crystal; space group; theory; ΔE_mix vs. F-43m InP and F-43m InSb [meV/atom]
In4Sb3P; #215; LDA; 33.27